Q: What does r2SCAN+rVV10 give for a free-standing (100) film of 6 cation layers cut from polar orthorhombic (Pca21) HfO2 (polar axis c, with 1 × (O replaced by 2 F) on each face per 25 Å² cell) (remark: not checked against measurements)?
A: The average bond distance in metal layer 1 counting inward from the surface (mean of top and bottom) is 2.079 Å, the average bond distance in metal layer 2 counting inward from the surface (mean of top and bottom) is 2.126 Å and the average bond distance in metal layer 3 counting inward from the surface (mean of top and bottom) is 2.129 Å.

Task: estimate the r2SCAN+rVV10 result for a free-standing (001) slab of tetragonal (P42/nmc) ZrO2 with 2 cation layers (2 adsorbed H2O per face per 26 Å² surface unit cell, indices based on a 3.6 × 3.6 × 5.2 Å unit cell) (remark: not checked against measurements; the film left that phase as it relaxed, and what it became depends on the search).
Answer: average bond distance in metal layer 1 counting inward from the surface (mean of top and bottom) 2.181 Å

Q: What does r2SCAN+rVV10 give for a free-standing (110) film of 8 cation layers cut from monoclinic (P21/c) Hf0.5Zr0.5O2 (Hf and Zr in alternate planes, with 2 × (O replaced by 2 F) on each face per 38 Å² cell) (remark: not checked against measurements)?
A: The bond length averaged over cation layer 1 counting inward from the surface with the higher vacuum level E_vac is 2.054 Å, the bond length averaged over cation layer 2 counting inward from the surface with the higher vacuum level E_vac is 2.124 Å, the bond length averaged over cation layer 3 counting inward from the surface with the higher vacuum level E_vac is 2.137 Å, the bond length averaged over cation layer 4 counting inward from the surface with the higher vacuum level E_vac is 2.135 Å, the bond length averaged over cation layer 5 counting inward from the surface with the higher vacuum level E_vac is 2.136 Å and the bond length averaged over cation layer 6 counting inward from the surface with the higher vacuum level E_vac is 2.137 Å.